Computed values

Crystal; Space group; System; Functional; Result; observed
HfFe5; P6/mmm; -; r²SCAN; "maximum local moment m_max 2.63 μ_B; spontaneous magnetization 1.62 T; abs(P(EF)) 28 %; energy by which FM order is favored over the best competing order 112 meV per magnetic atom"; -
ZnMoO4; I-4; -; HSE06; calculated band gap 6.0 eV; ZnMoO4 (wolframite, P2/c): band gap 3.22 eV
antimony selenide iodide (SbSeI); P3m1; -; diffusion Monte Carlo on cohesion (with LDA's fixed nodes); diffusion Monte Carlo cohesive energy 2.41 eV per atom; -
Ca3Al; Fm-3m; -; GGA-PBE; "ρ 1.96 g/cm³; energy above the convex hull of competing phases 101 meV/atom; cohesive energy Ec 2.34 eV per atom; DOS at EF 0.85 per eV per atom"; Ca3Al (amorphous): density 1.8 g/cm³
KAsTe2; C2/c; -; r²SCAN; E_f -0.5 eV per atom; -
Hf2GeO6; C2/c; -; evGW0; calculated band gap 6.4 eV; -
Na2MnFeP2; P-4m2; -; r²SCAN; V/N 18 Å3/atom; -
Mg3H(BH4)5; Cc; -; r²SCAN; calculated band gap 6.5 eV; -
lanthanum sulfochloride (LaSCl); Pnma; -; GGA-PBE; calculated minimum vertical gap between the valence and conduction bands 2.83 eV; -
NaCuSe; P63/mmc; gap: HSE06, wavelength: 808, thickness: 500; r2SCAN with independent particles and HSE06's gap, where absorption reaches 1 per μm; threshold energy hν for an absorption coefficient of 1 per micron 1.15 eV; -
Li2PtS2; Immm; -; DD-r2SCANH with spin-orbit coupling; calculated band gap 2.3 eV; -
Mg3SiS4Br2; P21; compare: mixture; BEEF-vdW against the same mixture; BEEF-vdW energy relative to the mixture of competing phases 32 meV/atom; -